DFT results

We ran rev-vdW-DF2//r²SCAN+rVV10 on the reaction AlCl3* + NH3(g) → AlCl3(NH3)* at a top Al atom (originally bonded to 3 O) on clean α-Al₂O₃(0001) (1.37 nm² cell) (remark: not checked against measurements; a state may be metastable) and found that its reaction energy of the ligand's uptake is 1.03 eV.